{"compound": "AlCl3 adsorbed on Al-terminated RuAl(100) precovered with 1.9 chd per nm²", "system": "1.61 nm² cell, chd: 1,3-cyclohexadiene", "method": "optB88-vdW//rev-vdW-DF2", "remark": "the same calculation in rev-vdW-DF2 missed its lab check on clean surfaces; the clean surface's cell may differ in width", "ΔΔE_ads vs. clean surface (positive = weaker binding) [eV]": -0.19}
{"compound": "formation of Si(OH)(CH₃)₃ and H₂ from SiH(CH₃)₃ and H₂O in aqueous solution", "system": "undissociated molecules at 1 mol/L in pure water, no explicit solvent", "method": "DLPNO-CCSD(T)/CBS//B3LYP-D4 plus ωB97M-V/SMD solvation", "remark": "checked against only a few measurements", "G(products) − G(reactants) at 25 °C [kJ mol⁻¹]": -76.2}
{"compound": "transfer of one hydrogen atom from Co(CH₂CHCH₂)(CO)₃* to the surface, leaving Co(CH₂CHCH)(CO)₃*, on Co/Si-terminated CoSi(100) at an initial coverage of 20.5 Co* per nm²", "system": "1.56 nm² cell", "method": "r2SCAN+rVV10//rev-vdW-DF2", "remark": "the same calculation in rev-vdW-DF2 missed its lab check on clean surfaces' barriers; the energy of spin polarization is rev-vdW-DF2's; DFT didn't follow the whole path; the slab's lower magnetic state isn't used", "transition-state energy relative to the gas-phase reactant [eV]": -4.25}
{"compound": "amorphous InGaZnO₄", "system": "Ga atom (bonded to 4 O; 2.59 Å from the defect) at an O vacancy holding one H (charge -1; as H on metal; the missing O was bonded to 1 In, 1 Ga and 1 Zn; nearest metals Zn at 1.7 Å, In at 1.9 Å, Ga at 2.3 Å, Ga at 2.6 Å and Ga at 3.1 Å)", "method": "HSE06 on r2SCAN geometries", "remark": "such values missed their lab check; a learned potential made the glass; it may ionize in a larger cell; metals trap two of the electrons, and in HSE06 such forms are almost never as stable as charge +1", "quadrupole interaction constant C_Q of the ⁷¹Ga nucleus [MHz]": -20.3}
{"compound": "germanium (100)-(2×1) with a single hydrogen on each dimer atom, after 0.8 H per nm² are replaced by fluorine", "system": "1.28 nm² cell", "method": "r2SCAN+rVV10", "remark": "this method missed its lab check on level shifts", "VBM of the upper half of the slab vs. vacuum [eV]": -5.21, "vacuum-referenced CBM projected on the upper half of the slab [eV]": -3.82}
{"compound": "β-Si₃N₄(0001) (6.0 OH/nm², 6.0 NH/nm²)", "system": "N atom (in C11H24HfN3; bonded to H, 2 C and Hf) of reacted HfCp(NMe2)3 (turned into C11H24HfN3 (with H from the slab, on O)), coverage 0.67 per nm²", "method": "r2SCAN ΔSCF on r2SCAN+rVV10 geometries", "remark": "its lab check passed, but had no case like this; the surface is metastable, as it has a lower form; other products may be lower", "N 1s core ionization energy (relative to the vacuum level of the surface with no adsorbate, calibrated using one experimental peak) [eV]": 405.36, "XPS chemical shift of N 1s from the substrate component [eV]": 2.54, "initial-state contribution to the N 1s core-level shift relative to the substrate peak [eV]": 1.70, "final-state term of ΔE_B(N 1s) relative to the substrate peak [eV]": 0.84}
{"compound": "polar Pca2₁ phase of ZrO₂ with 3.12 cat.% Be and compensating vacancies on 1.56% of O sites", "system": "clamped to the polar phase's (111) plane at 0% biaxial strain, in its own lowest orientation, one quasi-random Zr31BeO63 cell", "method": "HSE06 on r2SCAN+rVV10 geometries", "remark": "not checked against measurements", "highest occupied energy level vs. that of the ferroelectric Pca2_1 film, aligned on the anions [eV]": 0.00, "conduction-band offset relative to the polar Pca21 film (anion-aligned) [eV]": 0.00}
{"compound": "gas-phase reaction Mo((CH₃)₃CN)2(N(CH₃)₂)2 + SiH₄ ⟶ Mo((CH₃)₃CNH)((CH₃)₃CN)(N(CH₃)₂)2(SiH₃), an addition", "method": "PW6B95-D3(BJ)//ωB97X-D3(BJ)", "remark": "not checked against measurements", "enthalpic barrier at 298 K from infinitely separated reactants along the singlet reaction path [kJ mol⁻¹]": 161.1}
{"compound": "(101)-oriented alpha-cristobalite SiO₂ with a silanol number of 4.9 OH/nm2 (all single silanols)", "system": "reaction O-Ta(NMe2)3(OH)* + H2O → O-Ta(NMe2)2(OH)2* + HNMe2 (co-reactant's ligand exchange; following O-H* + Ta(NMe2)5 → O-Ta(NMe2)4* + HNMe2 and then O-Ta(NMe2)4* + H2O → O-Ta(NMe2)3(OH)* + HNMe2; the grafted Ta is bonded to one O of the surface), 1.63 nm² cell", "method": "r2SCAN+rVV10", "ZPVE correction to ΔE‡ referenced to the adsorbed reactants [eV]": -0.06, "ΔZPE (separated reactants → transition state) [eV]": 0.08, "zero-point vibrational energy (ZPVE) correction to the adsorption energy prior to reaction [eV]": 0.14, "zero-point energy correction to the reaction energy (separated reactants to separated products) [eV]": 0.14}
{"compound": "Ru(0001) with 1 ML of H in fcc sites", "system": "C atom (in a molecule with no bond to the surface; bonded to 3 H and Si; one of 3 alike) of intact adsorbed SiMe3(NMe2), coverage 0.99 per nm²", "method": "RPBE ΔSCF on r2SCAN+rVV10 geometries", "remark": "its lab check passed, but had no case like this; the hole is probably overscreened in this small cell", "C 1s binding energy (referenced to the Fermi level, calibrated to one measured line) [eV]": 283.86}
{"compound": "4H-silicon carbide", "system": "C-on-Si antisite neighboring a C-on-Si antisite, 4H polytype, charge +1, C1 symmetry, local vibrational mode: the highest of 5", "method": "r²SCAN", "remark": "may lie within the host's longitudinal optical band", "kinetic-energy weight of the mode on the defect C less distant from its closest C": 0.54, "E_kin(atom)/E_kin(mode) for C at 1.53 Å from the defect's C (higher ratio of 2 such atoms)": 0.15, "kinetic energy distribution (KED) fraction of the mode for C at 1.53 Å from the defect C (lower-share atom of 2)": 0.11, "fraction of the mode's kinetic energy on one C atom 1.54 Å from the defect C atom": 0.06, "angle of the motion from the c axis for the defect's C with the shorter distance to its nearest C [°]": 81}
{"compound": "orthorhombic antimony trisulfide", "system": "substitutional Nb impurity at the Sb site, on the 4c site with 5 S neighbours at a mean 2.70 Å", "method": "HSE", "remark": "a further charge may be stable", "highest stable defect charge state [e]": 2}
{"compound": "atomic S on the N-terminated ε-TaN(10-11) surface", "system": "1.2 S atoms/nm², most stable site", "method": "rev-vdW-DF2", "remark": "this method missed its lab check on pure metals", "ΔE_S = E(S*) − E(*) − [E(H₂S, gas) − E(H₂, gas)] [eV]": -3.08}
{"compound": "baddeleyite (zirconia)", "system": "substitutional Au impurity at the Zr site, charge +2, spin 1/2, about C1 symmetry", "method": "DD-PBE0 on HSE06 geometries", "integrated spin density summed over all Au sites [electrons]": 0.00, "integrated spin density summed over all O sites [electrons]": 1.04, "integrated spin density summed over all Zr sites [electrons]": -0.03}
{"compound": "silicon (110) passivated with hydrogen except at the sites involved", "system": "reaction Br* + H* → HBr(g) (recombinative desorption) at two top atoms that face each other across a trough (Si-Br and Ge-H), 1.25 nm² cell", "method": "HSE06-D3(BJ)//r2SCAN+rVV10", "remark": "its k-points omit Γ, so the gap may be too wide", "calculated initial band gap E_g of the thin slab with its surface states [eV]": 2.50, "pre-reaction HOMO level of the slab relative to E_vac [eV]": -5.70, "vacuum-referenced LUMO level of the slab prior to the reaction [eV]": -3.20, "calculated electronic gap of the thin slab model with its surface states following the reaction and release of any volatile product [eV]": 1.42, "slab HOMO energy vs. vacuum after reaction (any gas-phase product removed) [eV]": -5.23, "lowest unoccupied eigenvalue of the final-state slab (E_vac = 0, any gas-phase product removed) [eV]": -3.81}
{"compound": "surface-hydroxylated bixbyite-structured In₂O₃(111) bearing 3.4 bridge-bonded OH per nm²", "system": "N atom (in C9H17N2Zr; bonded to 2 C and Zr) of the adsorbed product of the step O-H* + ZrCp(NMe2)3 → O-Zr(C5H5)(NMe2)2* + HNMe2, coverage 0.56 per nm²", "method": "PBEsol ΔSCF on r2SCAN+rVV10 geometries", "remark": "its lab check passed, but had no case like this; the product may have lower forms", "N 1s core ionization energy (relative to the vacuum level of the surface with no adsorbate, calibrated using one experimental peak) [eV]": 402.71}
{"compound": "adsorbate-free Si(001)-(2x1)", "system": "band of the antisymmetric Ge-H stretch of GeH2 bonded to two Ge (mixed with the Ge-H stretch of GeH2 bonded to Ge; one mode per cell) at the reacting site after the step Ge2H6(g) → Ge2H5* + H* (at the two atoms of one dimer (bare Ge and bare Ge)), 2.4 nm² cell", "method": "GGA-PBEsol", "remark": "not checked against measurements; the product may have lower forms", "I_IR per cell (E ⊥ surface) [km/mol]": 22}
{"compound": "gas-phase dissociative ionization e⁻ + AlH2(SMe) → AlH2 + SMe⁺ (rearranged) + 2 e⁻", "method": "r2SCAN-D4//ωB97X-D3(BJ)", "remark": "not checked against measurements", "reaction threshold energy from thermochemistry at 0 K [eV]": 11.72}
{"compound": "SiGe (F-43m) with V on 1.56% of the Si sites (3.7×10²⁰ cm⁻³)", "system": "ordered alloy, periodic array of neutral dopants, at the undoped r2SCAN lattice, no spin-orbit coupling", "method": "r²SCAN", "remark": "not checked against measurements", "number of free holes per dopant atom": 1}
{"compound": "interstitial O in amorphous In-Ga-Zn oxide (In:Ga:Zn = 4:1:1)", "system": "at a site where it rests at charge 0 as a peroxide ion, with O bonded to In at 2.15 Å, In at 2.37 Å, and O bonded to In at 2.15 Å, In at 2.28 Å, In at 2.38 Å", "method": "HSE", "remark": "a learned potential made the glass; not checked against measurements, and a related check on crystals missed; a single hole may be bound too weakly; one site in one model; includes a lasting rearrangement of the glass", "correlation energy U [eV]": -0.55}
{"compound": "clean GaSb(110) surface", "system": "neutral Se atom on Sb's site, 1.58 nm² cell", "method": "r2SCAN+rVV10", "mean bond distance from Se in the top atomic layer to neighbouring host atoms [angstrom]": 2.53, "mean Se–host bond length with Se one atomic layer below the topmost layer [angstrom]": 2.59, "average bond distance ⟨r⟩ to the surrounding host atoms for Se in the third atomic plane [angstrom]": 2.62, "mean Se-host bond length in the third subsurface layer [angstrom]": 2.61, "average bond length between a Se atom in the sixth atomic layer and its host neighbors [angstrom]": 2.61}
{"compound": "CH3 adsorbed on Al-terminated θ-CuAl2(001) precovered with 3.8 (Cp) per nm²", "system": "1.83 nm² cell", "method": "r2SCAN+rVV10//rev-vdW-DF2", "remark": "the same calculation in rev-vdW-DF2 missed its lab check on clean surfaces; the surface itself rearranges; the search may have missed a lower arrangement of the layer", "adsorption energy E_ads (negative = bound) [eV]": -1.64}
{"compound": "slab model of the orthorhombic Pca21 HfO₂ (011) surface (free-standing, 4 cation layers)", "system": "polar axis c, with 3 H2O taken up on each face and 1 × (H⁺ taken off on the positive face and H⁺ added on the negative face) per 37 Å² cell", "method": "one-shot HSE06 on r2SCAN+rVV10 orbitals and geometries", "remark": "not checked against measurements; the bare film is only metastable", "H₂O adsorption energy per cell relative to the bare film (negative = favorable) [eV]": -8.354}
{"compound": "gas-phase ligand-exchange reaction BBr₃ + SiCl(CH₃)₃ → BBr₂Cl + SiBr(CH₃)₃", "method": "ωB97M-V//ωB97X-D3(BJ)", "remark": "not checked against measurements", "ΔH_r(T = 298 K) [kJ mol⁻¹]": -8.1, "ΔG_rxn (100 °C, 1 bar) [kJ mol⁻¹]": -11.4, "ΔG_rxn (200 °C, 1 bar) [kJ mol⁻¹]": -12.3, "ΔG_rxn (300 °C, 1 bar) [kJ mol⁻¹]": -13.2, "ΔG_rxn (400 °C, 1 bar) [kJ mol⁻¹]": -14.1}
{"compound": "Ga dangling bond (backed by three N) with the Ga replaced by Ge, near the interface of Si₃N₄ on the polar faces of GaN", "system": "0.6 Å into the GaN from interface 1, the Ga face, (0001), of GaN against Si3N4", "method": "TASK", "remark": "one site in one model; shallow levels aren't counted", "equilibrium charge state with E_F = E_VBM of GaN [e]": 2, "equilibrium charge state with E_F at the conduction band edge of GaN [e]": 0.00}
{"compound": "gaseous V((CH3)3CNH)Cl3", "method": "ωB97M-V//ωB97X-D3(BJ)", "2S+1 (ground state)": 2}
{"compound": "gas-phase ligand exchange MoHCp(CO)3 + Al(CH3)3 → Mo(CH3)Cp(CO)3 + AlH(CH3)2", "method": "ωB97X-D3(BJ)", "S(products) − S(reactants) at 298 K and 1 bar [J/(mol K)]": -6.9, "ΣZPE(products) − ΣZPE(reactants) [kJ mol⁻¹]": 2.6}
{"compound": "monoanion [Cu(C₂H₄NO₂)₃]⁻ in water solution", "system": "square pyramidal, doublet, ligand bound by 3 amine N and 2 carboxyl O; ligand, in any protonation state: glycinate", "method": "ωB97M-V/SMD//B3LYP-D4 with 12 explicit outer waters", "intrinsic atomic orbital charge summed over the explicit outer waters [e]": -0.53}
{"compound": "reaction TiBr4* → TiBr3* + Br* on Al-terminated γ-TiAl(110) precovered with 8.8 CH3 per nm²", "system": "1.37 nm² cell", "method": "harmonic transition-state theory on optB88-vdW//rev-vdW-DF2", "remark": "the same calculation in rev-vdW-DF2 missed its lab check on clean surfaces' barriers; the surface itself rearranges; counts from the reactant's rearranged layer; the top may be too high, as its layer is in a higher form than the reactant's; the search may have missed a lower arrangement of the layer; may include a further rebuilding of the surface; the layer is metastable; only an estimate, as no saddle converged; may be too fast, as any rise to the separated fragments isn't counted", "log10 of the probability of reaction per impinging gas molecule at 300 °C, provided the layer does not block it": -6.5}
{"compound": "A-lanthanum oxide", "system": "substitutional Al impurity at the La site neighboring a substitutional Zr impurity at the La site, charge -1, C1 symmetry, local vibrational mode: the 3rd highest of 4 found about its light atoms, mostly of atoms other than the defect's Al", "method": "PBEsol at r2SCAN's lattice", "remark": "its lab check passed, but had no case like this", "harmonic vibrational frequency [1/cm]": 631}
{"compound": "BP (space group F-43m) doped with C to 2.7×10²¹ cm⁻³ (6.25% substitution of P)", "system": "periodic array of neutral dopants, at the undoped r2SCAN lattice, no spin-orbit coupling", "method": "LAK on r2SCAN geometries", "remark": "the same calculation in HSE06 missed its lab check", "optical (conductivity) effective mass of holes [m₀]": 0.452, "bare plasma frequency ω_p [eV]": 2.86}
{"compound": "ordered Mg₀.₅Zn₀.₅O", "space_group": "Pmc2₁, No. 26", "system": "substitutional Si impurity at the O site, an ordered alloy, on the 2a site with 2 Mg + 2 Zn neighbours at a mean 1.98 Å", "method": "r2SCAN with HSE06 band edges", "remark": "an unsure finite-size correction; a charge may not be stable; the host's gap may be too narrow", "(3+/2+) defect level above the top of the valence band [eV]": 2.66, "(3+/2+) defect level below the bottom of the conduction band [eV]": 1.20}